Computed values

clean (001)-oriented C54 TiSi2 surface, Ti atom (bonded to 4 O, and to 2 Si of the surface) of intact adsorbed Ti(OiPr)4, coverage 0.64 per nm² | r²SCAN ΔSCF on r²SCAN+rVV10 geometries (remark: not checked against measurements; the thin slab distorts; the surface is metastable, as it has a lower form; less sure for a transition metal in a compound) | core-level Ti 2p3/2 binding-energy shift (relative to Ti bonded to 4 O in gaseous Ti(OiPr)4, after adding the adsorbate-free surface's work function) -3.25 eV | initial-state part of the Ti 2p3/2 shift (relative to Ti bonded to 4 O in gaseous Ti(OiPr)4, after adding the adsorbate-free surface's work function) 0.31 eV | final-state (screening) part of the Ti 2p3/2 shift (relative to Ti bonded to 4 O in gaseous Ti(OiPr)4, after adding the adsorbate-free surface's work function) -3.56 eV
TiN(111) with NH adsorbed at 100% of the lattice positions that the next N atoms would occupy, surface Ti atom (bonded to 3 N, and to N of the adsorbate; 0.7 Å above the adsorbate-free surface's top heavy atom) beside intact adsorbed NH2, coverage 1.08 per nm² | PBEsol ΔSCF on r²SCAN+rVV10 geometries (remark: its lab check passed, but had no case like this; an idealized termination; at best metastable, as a reacted form is lower; a bond of the surface opens) | Ti 2p3/2 binding energy shift relative to the substrate peak 0.65 eV
bare anatase TiO2(101), surface Ti atom (bonded to 5 O, and to O of the adsorbate; 0.9 Å below the adsorbate-free surface's top heavy atom; one of 2 alike) beside intact adsorbed W(CO)6, coverage 0.86 per nm² | PBEsol ΔSCF on r²SCAN+rVV10 geometries (remark: its lab check passed, but had no case like this; less sure, as electrons probably drifted into a level that the hole pulls down; less sure for a transition metal in a compound) | Ti 2p3/2 binding energy shift relative to the substrate peak -0.10 eV